Crystal, Space group, Method, Static permittivity
Li2MgZnH6, No. 146, r²SCAN+D3(BJ), 13.2